Relaxed structures from a DFT study of the reaction H2O2* → 2 OH* on Ir(111) precovered with 7.8 CO per nm²

They can include metastable forms and reference structures, such as a clean host or a free molecule. Learned potentials proposed many of the starting structures, and made any amorphous part.

A slab (C8Ir96O8), relaxed in rev-vdW-DF2 with the first 64 atoms held:
112
Lattice="10.9144 0 0 -5.4572 9.4522 0 0 0 27.5" pbc="T T F"
Ir 1.364 0.788 6
Ir 4.093 0.788 6
Ir 6.822 0.788 6
Ir 9.55 0.788 6
Ir 0 3.151 6
Ir 2.729 3.151 6
Ir 5.457 3.151 6
Ir 8.186 3.151 6
Ir -1.364 5.514 6
Ir 1.364 5.514 6
Ir 4.093 5.514 6
Ir 6.822 5.514 6
Ir -2.729 7.877 6
Ir 0 7.877 6
Ir 2.729 7.877 6
Ir 5.457 7.877 6
Ir 0 0 8.228
Ir 2.729 0 8.228
Ir 5.457 0 8.228
Ir 8.186 0 8.228
Ir -1.364 2.363 8.228
Ir 1.364 2.363 8.228
Ir 4.093 2.363 8.228
Ir 6.822 2.363 8.228
Ir -2.729 4.726 8.228
Ir 0 4.726 8.228
Ir 2.729 4.726 8.228
Ir 5.457 4.726 8.228
Ir -4.093 7.089 8.228
Ir -1.364 7.089 8.228
Ir 1.364 7.089 8.228
Ir 4.093 7.089 8.228
Ir 0 1.575 10.456
Ir 2.729 1.575 10.456
Ir 5.457 1.575 10.456
Ir 8.186 1.575 10.456
Ir -1.364 3.938 10.456
Ir 1.364 3.938 10.456
Ir 4.093 3.938 10.456
Ir 6.822 3.938 10.456
Ir -2.729 6.301 10.456
Ir 0 6.301 10.456
Ir 2.729 6.301 10.456
Ir 5.457 6.301 10.456
Ir -4.093 8.665 10.456
Ir -1.364 8.665 10.456
Ir 1.364 8.665 10.456
Ir 4.093 8.665 10.456
Ir 1.364 0.788 12.684
Ir 4.093 0.788 12.684
Ir 6.822 0.788 12.684
Ir 9.55 0.788 12.684
Ir 0 3.151 12.684
Ir 2.729 3.151 12.684
Ir 5.457 3.151 12.684
Ir 8.186 3.151 12.684
Ir -1.364 5.514 12.684
Ir 1.364 5.514 12.684
Ir 4.093 5.514 12.684
Ir 6.822 5.514 12.684
Ir -2.729 7.877 12.684
Ir 0 7.877 12.684
Ir 2.729 7.877 12.684
Ir 5.457 7.877 12.684
Ir 0.018 0.012 14.909
Ir 5.44 0 14.891
Ir 8.2 0.014 14.891
Ir 9.559 2.344 14.914
Ir 4.077 2.368 14.911
Ir 6.816 2.351 14.883
Ir -2.719 4.72 14.883
Ir 0.021 4.709 14.89
Ir 5.443 4.717 14.885
Ir -4.09 7.104 14.883
Ir -1.357 7.106 14.888
Ir 1.376 7.077 14.885
Ir 4.092 7.083 14.888
Ir 1.376 2.356 14.95
Ir 2.734 4.719 14.961
Ir -2.732 9.45 14.957
Ir 5.473 1.562 17.032
Ir -1.39 3.964 17.044
Ir 6.858 3.961 17.043
Ir -2.716 6.263 17.038
Ir -0.008 6.288 17.038
Ir 5.487 6.287 17.028
Ir 1.381 8.667 17.024
Ir 4.093 8.658 17.032
Ir 2.763 1.565 17.245
Ir -0.031 1.565 17.266
Ir 8.142 1.577 17.305
Ir 4.168 3.948 17.291
Ir 1.334 3.969 17.267
Ir 2.744 6.357 17.3
Ir -4.102 8.595 17.292
Ir -1.303 8.615 17.303
C -0.163 1.487 19.108
C 2.872 1.523 19.093
C 7.79 1.584 19.119
C 4.492 4.04 19.11
C 1.185 4.149 19.103
C 2.806 6.717 19.113
C -4.204 8.25 19.107
C -1.009 8.395 19.116
O 2.935 1.488 20.246
O 7.536 1.591 20.247
O 4.702 4.12 20.244
O 1.102 4.273 20.249
O 2.856 6.959 20.243
O -4.254 8.013 20.238
O -0.811 8.241 20.244
O -0.249 1.429 20.258
